r²SCAN+rVV10 gives one Cs atom on free-standing pristine monolayer 1T-PtS2 (where it lands) (remark: this method missed its lab check) a distance from the sheet's mid-plane of 4.06 Å.